DFT results

| Formula | Case | Method | Remark | Mean bond distance of the stretching bonds [Å] |
|---|---|---|---|---|
| (101) surface of α-cristobalite SiO2 with 4.9 Q³ silanols/nm² | band of the Si-O stretch of OH bonded to Si (mixed with the bend of OH bonded to Si; motion of the slab's own bonds; one mode per cell) at the reacting site after the step O-MoOCl3* + H2S → O-MoOCl2(SH)* + HCl (earlier: MoOCl4 binds at O-H and loses Cl as HCl), supercell cross-section 1.6 nm² | rev-vdW-DF2 | the product may have lower forms | 1.643 |